Task: estimate the r²SCAN molecular dynamics result for the recoil ejection of CH3 from the surface of Si(111), with one CH3 on each top Si atom (kick along the outward normal to the group CH3 as a whole, which has 1 C-Si bond to the surface and whose C lies 0.40 Å below the highest atom, 1.15 nm² cell at 0 K) (remark: not checked against measurements).
Answer: estimated final outward KE of escaped CH$_{3}$ following a recoil of 3.687 eV 0.09 eV, estimated final outward KE of escaped CH$_{3}$ following a recoil of 3.763 eV 0.17 eV, estimated final outward KE of escaped CH$_{3}$ following a recoil of 4.24 eV 0.67 eV and estimated final outward KE of escaped CH$_{3}$ following a recoil of 5.133 eV 1.72 eV

Q: What does r²SCAN molecular dynamics give for the recoil ejection of CH3 from the surface of α-cristobalite SiO2(101) with 4.9 Si-CH3 per nm² (kick along the outward normal to the group CH3 as a whole, which has 1 C-Si bond to the surface and whose C lies 0.70 Å below the highest atom, 1.63 nm² cell at 0 K) (remark: not checked against measurements)?
A: The estimated final outward KE of escaped CH$_{3}$ following a recoil of 4.817 eV is 0.03 eV and the estimated final outward KE of escaped CH$_{3}$ following a recoil of 6.59 eV is 1.98 eV.